DFT results

According to PBEsol (partly with r2SCAN force constants) + T-matrix and Boltzmann transport, interstitial Mo in 4H-SiC (space group P63mc) (4H polytype, neutral, 1e20 defects/cm³, averaged over directions) (remark: the same calculation in r2SCAN missed its lab check; from a small supercell, whose images affect the defect strongly; the force constants are rough) has a reduction of the lattice thermal conductivity at 300 K of 67 % and an added thermal resistivity at 300 K of 4.7 m K/kW. At the r2SCAN + T-matrix and Boltzmann transport level, F on P's site in zinc-blende AlP (space group F-43m) (charge +2, F relaxed off the site, no free-carrier scattering, 1e20 defects/cm³) (remark: this method missed its lab check on dopants that give free carriers; the defect's scattering is probably a little low) shows a reduction of the lattice thermal conductivity at 300 K of 61 % and an added thermal resistivity at 300 K of 15 m K/kW. At the r2SCAN + T-matrix and Boltzmann transport level, Ta on Ga's site in α-Ga2O3 (space group R-3c) (charge +2, no free-carrier scattering, 1e20 defects/cm³, averaged over directions) (remark: this method missed its lab check on dopants that give free carriers; the defect's scattering is probably a little low) shows a reduction of the lattice thermal conductivity at 300 K of 20 % and an added thermal resistivity at 300 K of 15 m K/kW. According to PBEsol (partly with r2SCAN force constants) + T-matrix and Boltzmann transport, interstitial O in zinc-blende GaAs (space group F-43m) (charge -2, no free-carrier scattering, 1e20 defects/cm³) (remark: the same calculation in r2SCAN missed its lab check on dopants that give free carriers; the defect's scattering is probably a little low) has a reduction of the lattice thermal conductivity at 300 K of 44 % and an added thermal resistivity at 300 K of 21 m K/kW.